Relaxed structures from a DFT study of a Ga vacancy near the interface of SiO2 on the polar faces of Al0.25Ga0.75N

They can include metastable forms and reference structures, such as a clean host or a free molecule. Learned potentials proposed many of the starting structures, and made any amorphous part.

A periodic cell (Al40Ga117H12N150O146Si66, charge +4, net moment 1 μB), relaxed in HSE06:
531
Lattice="11.0371 11.4701 0 -11.9201 11.4701 0 0.8757 -0.6175 24.9292" pbc="T T T"
N -2.97 7.178 0.487
N -9.132 8.824 0.452
N 2.316 8.83 0.473
N -3.4 18.596 0.5
N 4.59 11.042 0.596
N -6.836 11.067 0.593
N -2.06 4.164 0.686
N 0.172 6.447 0.713
N -6.035 7.931 0.69
N 5.417 7.917 0.695
N -2.49 15.611 0.704
N 5.813 16.368 0.745
N 2.877 17.176 0.718
N -0.244 17.893 0.709
N 3.314 5.727 0.756
N -5.673 16.365 0.782
N -1.094 20.986 0.823
N -1.06 1.193 0.947
N 1.067 3.412 0.859
N -0.713 9.558 0.851
N -3.682 10.321 0.856
N -10.015 11.89 0.871
N 1.445 11.884 0.876
N -1.539 12.599 0.931
N -4.685 13.379 0.883
N 6.799 13.402 0.874
N 0.613 14.854 0.854
N 7.776 10.282 1.002
N -7.77 14.17 0.968
N 3.707 14.156 0.957
Ga -3.436 5.417 1.239
Ga -1.177 7.711 1.228
Ga 7.215 8.401 1.249
Ga -7.349 9.301 1.209
Ga 4.092 9.28 1.232
Ga -1.584 19.149 1.21
Ga -0.308 4.704 1.335
Ga 1.924 7.031 1.276
Ga -4.241 8.512 1.299
Al -10.363 10.058 1.256
Al 1.059 10.063 1.27
Al 9.6 10.875 1.263
Ga -5.11 11.553 1.347
Ga 6.297 11.604 1.252
Ga -8.147 12.32 1.306
Ga 3.286 12.322 1.31
Ga -0.739 16.155 1.339
Ga -3.873 16.832 1.256
Ga 1.515 18.496 1.254
Ga -2.446 2.417 1.405
Ga 2.814 3.983 1.442
Al 5.029 6.17 1.409
Al -1.98 10.852 1.431
Ga -2.893 13.848 1.409
Ga 2.361 15.442 1.417
Al 4.596 17.649 1.368
Al 0.645 1.68 1.458
Al 0.155 13.122 1.452
Ga -5.998 14.636 1.517
Ga 5.469 14.664 1.5
N -3.426 5.451 3.238
N -1.19 7.72 3.214
N -7.342 9.231 3.218
N -10.332 9.987 3.188
N 1.121 9.981 3.201
N 9.537 10.809 3.232
N -1.604 19.188 3.193
N 0.667 1.661 3.326
N -0.293 4.694 3.287
N 5.045 6.267 3.344
N 1.989 7.018 3.274
N -4.3 8.484 3.255
N 7.201 8.457 3.258
N 4.148 9.219 3.28
Ga 7.729 10.287 3.272
N -2.019 10.792 3.31
N -5.129 11.563 3.304
N 6.339 11.567 3.295
N -8.168 12.335 3.289
N 3.294 12.326 3.294
N 0.194 13.115 3.321
N -0.733 16.158 3.292
N -3.867 16.907 3.25
N 4.584 17.691 3.274
N 1.559 18.482 3.252
N 2.839 4.021 3.382
N -2.934 13.871 3.357
N 8.548 13.877 3.355
N -5.995 14.688 3.434
N 5.48 14.677 3.419
N 2.38 15.467 3.358
Ga -3.351 18.671 3.83
Ga -1.079 20.961 3.791
Ga -1.117 1.143 3.862
Ga 1.057 3.461 3.937
Ga -2.071 4.225 3.916
Al -5.141 4.988 3.906
Al 3.283 5.772 3.926
Ga 0.173 6.489 3.872
Ga -2.951 7.227 3.888
Al -6.031 7.991 3.857
Al 5.488 8.026 3.902
Al -9.053 8.755 3.861
Al 2.388 8.759 3.886
Ga -0.688 9.498 3.853
Ga -3.805 10.273 3.907
Ga -6.882 11.022 3.911
Ga 4.573 11.028 3.898
Ga -9.934 11.803 3.858
Ga 1.504 11.795 3.862
Ga -1.586 12.586 3.921
Ga 6.786 13.358 3.938
Ga -7.78 14.13 3.95
Ga 3.687 14.132 3.934
Ga 0.606 14.9 3.94
Ga -2.506 15.664 3.919
Al -5.58 16.449 3.936
Al 2.847 17.217 3.897
Ga -0.234 17.939 3.854
Ga -4.697 13.34 3.967
N 3.272 5.795 5.838
N -2.943 7.245 5.845
N -6.045 8.028 5.774
N 2.403 8.741 5.819
N -0.704 9.507 5.806
N -9.969 11.813 5.815
N 1.466 11.806 5.815
N 9.89 12.596 5.82
N -5.589 16.461 5.844
N 5.9 16.46 5.807
N 2.819 17.221 5.804
N -0.208 17.911 5.843
N -3.171 18.522 5.758
N 2 20.201 5.797
N -1.084 20.959 5.767
N 1.015 3.468 5.873
N -2.029 4.209 5.868
N 0.196 6.453 5.852
N -3.851 10.309 5.869
N -6.872 11.012 5.882
N 4.545 11.023 5.884
N -1.602 12.575 5.861
N -4.727 13.312 5.907
N 6.755 13.32 5.886
N -7.799 14.13 5.894
N 3.678 14.124 5.884
N 0.565 14.909 5.877
N -2.463 15.668 5.877
N 5.542 8.117 6.01
Al 1.922 6.984 6.436
Al -7.303 9.257 6.448
Ga -10.32 10.024 6.444
Ga -2.05 10.773 6.444
Al -0.719 16.158 6.446
Al 1.532 18.447 6.408
Ga 0.679 1.666 6.457
Ga 2.801 3.973 6.461
Al -0.29 4.708 6.451
Ga -3.385 5.476 6.514
Ga -1.172 7.744 6.463
Ga -4.289 8.509 6.493
Al 4.038 9.321 6.516
Ga 1.024 10.038 6.467
Ga 9.838 10.871 6.508
Al -5.147 11.553 6.482
Ga -8.197 12.315 6.478
Ga 3.163 12.358 6.482
Ga 0.154 13.097 6.474
Ga -2.937 13.842 6.452
Ga 8.549 13.884 6.451
Ga -6.019 14.642 6.497
Ga 5.435 14.726 6.482
Ga 2.339 15.443 6.455
Ga -3.838 16.872 6.529
Ga 4.585 17.735 6.499
Ga -1.519 19.205 6.457
Ga 5.023 6.204 6.59
Al 6.006 11.831 6.596
N 6.582 8.787 6.692
N 6.689 8.689 7.941
N -0.299 4.66 8.333
N 1.917 6.957 8.333
N 9.434 10.744 8.325
N -0.738 16.14 8.336
N 1.513 18.436 8.308
N 0.637 1.561 8.396
N 2.799 3.909 8.393
N -1.205 7.77 8.409
N -7.299 9.234 8.363
N 4.075 9.261 8.398
N 1.033 10.106 8.431
N -2.05 10.763 8.379
N -5.165 11.577 8.379
N 6.268 11.609 8.38
N -8.252 12.353 8.429
N 3.207 12.369 8.429
N 0.199 13.051 8.417
N -2.949 13.838 8.372
N 8.528 13.846 8.36
N -6.055 14.7 8.45
N 5.416 14.706 8.432
N 2.365 15.398 8.39
N -1.612 19.241 8.397
N 0.619 21.556 8.406
N -3.444 5.44 8.464
N -6.413 6.249 8.493
N 5.03 6.214 8.545
N -4.344 8.481 8.457
N -3.895 16.902 8.474
Ga 7.642 10.345 8.887
Al -7.808 14.139 8.948
Ga -0.242 17.906 8.938
Ga 1.956 20.229 8.93
Ga 1.02 3.386 9.038
Ga -2.063 4.175 9.016
Ga 0.101 6.458 8.951
Ga 2.284 8.753 8.965
Ga -3.826 10.28 9.005
Ga -6.918 11.041 9.031
Ga -1.615 12.551 8.981
Ga 9.865 12.6 8.98
Ga -4.72 13.366 9.032
Ga 6.765 13.438 9.046
Al 3.663 14.159 8.951
Ga 0.596 14.852 9.044
Ga -2.475 15.569 9.028
Ga 2.85 17.156 9.042
Ga 3.218 5.659 9.071
Ga -2.969 7.242 9.108
Ga -0.732 9.538 9.099
Ga 4.479 11.053 9.081
Al -9.958 11.834 9.051
Al 1.49 11.846 9.073
Al 5.879 16.436 9.144
Ga -1.111 20.994 9.12
Al -6.051 8.011 9.154
Al 5.218 7.969 9.157
Al -5.618 16.398 9.183
Ga -3.127 18.454 9.207
N 7.668 10.244 10.782
N -7.842 14.193 10.779
N 3.641 14.196 10.779
N -2.056 4.087 10.917
N 0.136 6.475 10.866
N 2.326 8.674 10.89
N -3.789 10.289 10.917
N -1.627 12.58 10.877
N 9.836 12.556 10.86
N -2.494 15.572 10.931
N -0.29 17.966 10.857
N 1.909 20.155 10.857
N 0.972 3.29 10.972
N 3.174 5.715 11.04
N -2.953 7.237 11.043
N -6.957 11.02 11.015
N 4.504 11.025 11.024
N -9.932 11.851 10.989
N 1.551 11.862 11.016
N -4.673 13.381 10.975
N 6.802 13.377 10.968
N 0.541 14.78 10.985
N 2.755 17.192 11.016
N -3.389 18.698 11.032
N -6.142 8.077 11.139
N 5.316 8.075 11.094
N -0.666 9.581 11.091
N -5.617 16.391 11.12
N 5.868 16.396 11.098
N -1.098 21.045 11.082
Al 1.84 6.94 11.246
Al 1.436 18.423 11.214
Al 0.541 1.52 11.545
Ga -0.298 4.659 11.528
Ga 9.407 10.81 11.549
Ga -5.13 11.571 11.523
Ga 6.337 11.566 11.466
Ga -8.119 12.468 11.518
Ga -0.726 16.138 11.539
Ga 7.183 8.53 11.623
Ga -10.284 10.058 11.622
Ga 1.151 10.061 11.613
Ga -2.061 10.83 11.579
Ga 3.353 12.494 11.563
Al 0.094 13.006 11.568
Al -2.903 13.821 11.557
Al 8.572 13.832 11.552
Ga -6.113 14.527 11.6
Ga 5.365 14.557 11.593
Ga 2.726 3.865 11.664
Ga -3.322 5.404 11.666
Ga -4.266 8.541 11.685
Al -7.538 9.331 11.658
Al 3.902 9.345 11.685
Ga 2.301 15.364 11.656
Ga -3.786 16.831 11.702
Ga 4.944 6.192 11.816
Ga -1.165 7.733 11.753
Ga 4.53 17.69 11.81
Ga -1.567 19.212 11.772
O -6.868 13.447 13.035
O 4.605 13.436 13.026
O 0.229 0.9 13.143
O -8.849 9.743 13.104
O 2.683 9.756 13.122
H 2.775 3.741 13.182
O 6.508 11.353 13.216
O -0.22 12.392 13.17
O -2.6 13.604 13.241
O 8.876 13.573 13.227
H 2.356 15.233 13.175
O -0.537 16.671 13.249
O -0.084 5.138 13.252
H -0.934 7.84 13.268
O -4.991 11.396 13.287
H -1.425 19.333 13.292
O -2.766 5.231 13.362
O -3.954 8.915 13.444
O 7.546 8.899 13.366
O -3.212 16.754 13.385
O 4.977 6.071 13.628
O 9.081 11.01 13.646
O 4.525 17.521 13.625
O -2.412 11.04 13.716
Si 9.863 12.528 13.936
Si -3.998 10.401 14.043
Si 7.498 10.377 13.992
Si -1.629 12.547 13.961
Si -1.386 5.218 14.191
Si -1.825 16.725 14.207
O 3.24 7.685 14.608
Si 4.752 13.732 14.649
O 2.805 19.168 14.605
Si -8.508 9.277 14.692
Si 3.003 9.27 14.704
Si -6.726 13.74 14.654
O -5.55 14.882 14.766
O 5.93 14.868 14.755
O 4.411 10.004 14.919
O -7.125 10.057 14.893
Si 4.115 6.354 14.969
Si 3.677 17.831 14.964
O -8.198 14.178 15.148
O -1.314 3.959 15.19
O 2.986 5.21 15.21
O -1.381 6.524 15.173
O 3.286 14.174 15.153
O -1.741 15.466 15.197
O 2.548 16.686 15.222
O -1.831 18.03 15.19
O -0.846 1.422 15.465
O 6.934 10.454 15.506
O 5.179 12.455 15.519
O -1.295 12.926 15.487
O -4.589 10.456 15.554
O -6.313 12.479 15.553
O 1.151 3.205 15.677
O 0.714 14.691 15.675
Si 2.676 3.739 15.822
O -9.623 9.543 15.825
O 1.898 9.554 15.838
Si 5.39 10.895 15.848
Si 2.241 15.214 15.827
O -3.732 5.583 15.868
Si -6.132 10.908 15.851
O -4.175 17.06 15.881
Si -0.413 2.921 16
Si -0.849 14.418 16.011
Si -4.81 15.548 16.064
Si 6.667 15.546 16.052
O -6.462 6.589 16.328
O 5.015 6.578 16.331
Si -2.537 6.656 16.281
Si -2.987 18.134 16.302
O -2.828 8.255 16.505
O 8.624 8.258 16.538
O -0.547 9.641 16.645
O -3.785 14.495 16.728
O 7.679 14.483 16.725
O -1.023 21.12 16.665
O -6.01 15.744 17.133
O 5.46 15.748 17.114
Si 0.971 9.391 17.181
Si 0.504 20.86 17.179
Si -1.998 9.381 17.343
O -6.628 10.563 17.337
O 4.932 10.572 17.348
O 2.955 3.804 17.385
Si 9.454 9.385 17.374
O 2.512 15.266 17.392
O -0.873 3.029 17.555
O -2.859 10.732 17.608
O 8.577 10.724 17.648
O -1.305 14.536 17.567
Si 5.57 5.763 17.664
O -2.031 6.164 17.735
Si 5.126 17.237 17.655
O -2.47 17.637 17.75
O 1.094 7.936 17.925
O 0.624 19.401 17.915
Si -2.428 2.961 18.062
Si -2.86 14.437 18.07
O -10.072 10.531 18.254
O 1.427 10.536 18.252
O -4.576 6.268 18.476
O 6.904 6.272 18.485
O 4.374 5.634 18.729
O 3.929 17.105 18.719
Si 3.116 4.608 18.753
O -1.598 8.908 18.843
O -3.049 13.052 18.849
Si 2.672 16.08 18.755
Si -3.068 5.768 18.915
Si -6.553 11.008 18.89
Si 4.93 11.015 18.906
Si -3.449 11.501 18.931
O 8.416 13.056 18.861
Si -3.511 17.238 18.927
O -2.054 20.387 18.875
O 1.816 5.537 18.994
Si 8.015 11.51 18.973
O 1.366 17.006 18.996
O -2.912 4.157 19.055
O -5.022 11.386 19.128
O -7.432 12.355 19.117
O 4.037 12.357 19.103
O -3.353 15.628 19.069
O 6.448 11.397 19.209
Si 1.38 7.063 19.288
Si 0.932 18.536 19.278
O 3.384 3.422 19.802
O -7.024 9.726 19.784
O 4.436 9.731 19.785
Si -10.235 11.088 19.781
Si 1.236 11.093 19.776
O 2.945 14.896 19.808
O 2.108 1.162 19.99
O 2.603 7.799 20.046
O 1.66 12.637 19.986
O 2.164 19.274 20.011
Si -8.332 13.319 20.076
Si 3.14 13.32 20.071
Si -1.536 9.839 20.177
Si 9.943 9.851 20.203
O -2.827 10.787 20.246
O -0.293 10.859 20.201
O 11.198 10.854 20.234
O -2.586 6.482 20.277
O 0.089 6.9 20.273
O 8.663 10.811 20.287
O -3.032 17.967 20.285
O -0.357 18.399 20.277
Si -8.201 9.096 20.702
Si 3.264 9.106 20.716
O -9.326 10.249 20.819
O 2.137 10.256 20.825
Si -1.31 7.126 21.038
Si -1.756 18.614 21.042
O -1.471 8.714 21.317
O -1.929 20.202 21.357
O -7.563 13.376 21.497
O 3.91 13.355 21.494
O -6.105 11.239 22.095
O 5.395 11.236 22.083
O -7.814 8.648 22.225
O 3.662 8.688 22.252
O -1.378 6.463 22.555
Si 4.817 12.639 22.588
Si -6.654 12.652 22.588
O -1.825 17.94 22.552
O -5.325 8.645 23.181
O 6.186 8.619 23.166
O 4.939 15.681 23.208
O 5.377 4.223 23.262
O 0.019 4.27 23.292
O 1.594 7.299 23.259
O -0.426 15.765 23.304
O 2.344 16.157 23.347
O 1.148 18.781 23.276
O -1.282 1.911 23.394
O -2.683 4.102 23.391
O 2.77 4.676 23.4
O -4.067 6.255 23.403
O -5.465 13.434 23.38
O -1.715 13.403 23.394
O 5.996 13.416 23.395
O -4.527 17.712 23.406
O 1.567 0.837 23.486
Ga 5.974 10.345 23.508
Ga -5.432 10.386 23.515
O 1.119 12.344 23.521
O -3.111 15.636 23.454
Si 2.315 19.832 23.546
O 4.661 6.624 23.564
O -2.746 8.332 23.588
Si 2.724 8.374 23.553
O -1.123 10.344 23.647
O -3.693 10.919 23.6
O 4.248 18.09 23.556
Ga 1.209 5.566 23.677
Si -2.512 6.749 23.67
O 8.742 8.286 23.695
O -9.413 9.847 23.708
O 2.018 9.847 23.717
O 7.728 10.86 23.747
O -7.769 12.143 23.741
O 3.708 12.095 23.731
Ga -4.884 15.196 23.736
Ga 6.592 15.199 23.708
Ga 0.793 17.034 23.67
Si -2.956 18.143 23.678
Si -1.257 3.465 23.793
Si -5.311 7.239 23.84
Si 6.145 7.218 23.836
Si -1.685 14.941 23.815
Si 3.791 16.548 23.839
Ga -0.167 0.628 23.889
Si 4.216 5.08 23.877
O 10.321 10.347 23.91
Ga -0.634 12.065 23.866
Si -2.597 9.856 24.013
Si -9.164 11.408 24.034
Si 2.287 11.407 24.039
Si 8.836 9.804 24.119
H -0.216 20.411 24.729
H 1.986 2.794 24.764
H 0.106 9.044 24.761
H -3.85 12.732 24.788
H 7.639 12.792 24.778
H 1.513 14.218 24.759
H -6.799 13.595 24.884
H 4.69 13.573 24.873
